Computed values

ZrSn₂S₄Se₂ [#8], +0.75% biaxial strain in the (010) plane / DFT (LDA) / strain-induced change in total energy 0.608 meV/atom / average in-plane stress (σxx + σyy)/2 (tensile > 0) 0.548 GPa
CdZnHg2STe3 [Amm2], -2.4% biaxial strain in the (001) plane, other dimensions held / PET-OMat-S (machine-learned potential) / strain-induced change in total energy 10.35 meV/atom / average in-plane stress (σxx + σyy)/2 (tensile > 0) -2.272 GPa
LaNiPdAs₂ [#119], +0.5% biaxial strain in the (110) plane / MACE-MPA-0 (machine-learned potential) / strain-induced change in total energy 0.304 meV/atom / average in-plane stress (σxx + σyy)/2 (tensile > 0) 0.532 GPa
VPd7 [I4/mmm], +2% uniaxial strain along [110], other dimensions held / MEAM (force field) / strain-induced change in total energy 4.978 meV/atom / uniaxial stress (tension positive) 5.238 GPa
GaAl₃N₄ [#156], +1.2% uniaxial strain along [0001] / DFT-r2SCAN / strain-induced change in total energy 1.711 meV/atom / uniaxial stress (tension positive) 4.326 GPa
LiZrPtIn [F-43m], +2% biaxial strain in the (001) plane / vdW-DF3-opt2 / strain-induced change in total energy 6.640 meV/atom / average in-plane stress (σxx + σyy)/2 (tensile > 0) 3.155 GPa
Ge5Si [I-4m2], +1.6% biaxial strain in the (001) plane / GFN1-xTB (tight binding) / strain-induced change in total energy 4.015 meV/atom / average in-plane stress (σxx + σyy)/2 (tensile > 0) 1.655 GPa
chalcopyrite copper aluminum disulfide, +3% uniaxial strain along [001] / DFT-PBEsol / strain-induced change in total energy 3.263 meV/atom / uniaxial stress (tension positive) 1.998 GPa
Fr₂AgAsCl₆ [#225], -2.4% biaxial strain in the (001) plane / DFT-r2SCAN / strain-induced change in total energy 5.696 meV/atom / average in-plane stress (σxx + σyy)/2 (tensile > 0) -1.426 GPa
In₃GaN₂As₂ [#8], +1% biaxial strain in the (010) plane / DFT-HSE06 / strain-induced change in total energy 2.180 meV/atom / average in-plane stress (σxx + σyy)/2 (tensile > 0) 1.732 GPa
ZrTe (zirconium monotelluride) [#129], +1.2% biaxial strain in the (001) plane / rVV10 / strain-induced change in total energy 4.308 meV/atom / average in-plane stress (σxx + σyy)/2 (tensile > 0) 2.132 GPa
Cu₂SnTe₃ [#44], +1% biaxial strain in the (010) plane / HSE12s / strain-induced change in total energy 1.686 meV/atom / average in-plane stress (σxx + σyy)/2 (tensile > 0) 0.910 GPa
MAX-phase Ta₂GaC, +1.2% uniaxial strain along [1-100] / MACE-MPA-0 (machine-learned potential) / strain-induced change in total energy 1.701 meV/atom / uniaxial stress (tension positive) 3.145 GPa
Cu (copper), -1% uniaxial strain along [001] / PET-OMAD-S (machine-learned potential) / strain-induced change in total energy 0.241 meV/atom / uniaxial stress (tension positive) -0.673 GPa
SnSi₂ [#119], +2% biaxial strain in the (001) plane / GFN1-xTB (tight binding) / strain-induced change in total energy 5.593 meV/atom / average in-plane stress (σxx + σyy)/2 (tensile > 0) 1.749 GPa
Pb₃Sn₃S₄Se₂ [#156], +2% uniaxial strain along [0001], other dimensions held / LAK (remark: doubtful: it relaxed to a cell whose proportions differ from the given one's by over 8%) / strain-induced change in total energy 0.806 meV/atom / uniaxial stress (tension positive) 0.460 GPa
Ga₄NP₂As [#121], +3.6% shear strain between [110] and [001] / PET-OMAD-S+D3(BJ) (machine-learned potential) / strain-induced change in total energy 5.140 meV/atom / shearing stress (τ) 2.617 GPa
ScCa₂BiO₆ [#146], +1.12% shear strain between [0001] and [11-20] / PET-OMat-S (machine-learned potential) / strain-induced change in total energy 0.347 meV/atom / shearing stress (τ) 0.724 GPa
AgAlSe₂ (silver aluminum selenide) [#156], +0.5% uniaxial strain along [1-100] / DFT-PBEsol / strain-induced change in total energy 0.119 meV/atom / uniaxial stress (tension positive) 0.391 GPa
MgScCu₄ [#216], +1% uniaxial strain along [111] / SevenNet-l3i5 (machine-learned potential) / strain-induced change in total energy 0.523 meV/atom / uniaxial stress (tension positive) 1.143 GPa
B₂NP [#115], +2% biaxial strain in the (001) plane / WC / strain-induced change in total energy 10.32 meV/atom / average in-plane stress (σxx + σyy)/2 (tensile > 0) 9.284 GPa
Li2Nb2Se3S [P3m1], +3% uniaxial strain along [11-20], other dimensions held / DFT-PBEsol / strain-induced change in total energy 7.653 meV/atom / uniaxial stress (tension positive) 4.625 GPa
LaPtSn [#187], -1.2% biaxial strain in the (11-20) plane / PET-MAD-S 1.6 (machine-learned potential) / strain-induced change in total energy 8.956 meV/atom / average in-plane stress (σxx + σyy)/2 (tensile > 0) -1.123 GPa
Ba₂LaTaO₆ [#148], +1.6% uniaxial strain along [1-100] / DFT-PBEsol (remark: doubtful: a reported test of magnetic order or of stability may not show what is said of it) / strain-induced change in total energy 0.080 meV/atom
TeS₂ (tellurium disulfide) [#5], +2.25% shear strain between [001] and [010] / rVV10 (remark: doubtful: it relaxed to a cell whose proportions differ from the given one's by over 8%) / strain-induced change in total energy 1.174 meV/atom / shearing stress (τ) 0.620 GPa
Ruddlesden–Popper Sr3Ti2O7 [I4/mmm], -1.6% biaxial strain in the (001) plane / DFT-PBEsol / strain-induced change in total energy 6.727 meV/atom / average in-plane stress (σxx + σyy)/2 (tensile > 0) -5.487 GPa
BaWF₆ [#225], -1% uniaxial strain along [001] / vdW-DF3-opt1 / strain-induced change in total energy 0.928 meV/atom / uniaxial stress (tension positive) -1.285 GPa
GaAl₄N₅ [#87], +1% uniaxial strain along [001] / PET-OMAD-S (machine-learned potential) / strain-induced change in total energy 0.857 meV/atom / uniaxial stress (tension positive) 3.100 GPa
Cd₂Fe₃Si [#166], +2.4% biaxial strain in the (0001) plane / DFT-r2SCAN (remark: doubtful) / strain-induced change in total energy 10.60 meV/atom
MgZn3O4 [P-43m], -4.5% uniaxial strain along [001], other dimensions held / WC / strain-induced change in total energy 12.27 meV/atom / uniaxial stress (tension positive) -7.492 GPa
VSe [P63/mmc], +2% uniaxial strain along [0001], other dimensions held / MACE-MPA-0 (machine-learned potential) (remark: not the ground state) / strain-induced change in total energy 2.366 meV/atom / uniaxial stress (tension positive) 2.092 GPa
B₂Al₄AsSb₅ [#156], +4.5% shear strain between [0001] and [1-100] / DFT-PBEsol / strain-induced change in total energy 4.663 meV/atom / shearing stress (τ) 1.344 GPa